HSE06-D3(BJ)//r2SCAN+rVV10 with a CCSD(T) cluster correction run on mono-H-terminated Si(100)-(2×1) (one H bonded to each dimer atom), etch step H2O2(g) → H2O (near the surface, with no covalent bond to it) + O (on its neighbour Si and the site's own Si), with the surface's Si-Si (the named bond) parted (the first reaction of H2O2 near the Si-Si back bond of (*Si)2Si(OH)2; once the site has reacted with 1 H2O), 1.18 nm² cell (remark: r2SCAN+rVV10 missed its lab check on barriers; another bond may react more easily) finished: E(TS) − E(adsorbed state) = 1.05 eV, transition-state energy relative to the separated reactants = 0.50 eV, transition-state energy relative to the final state, ETS − EFS = 6.41 eV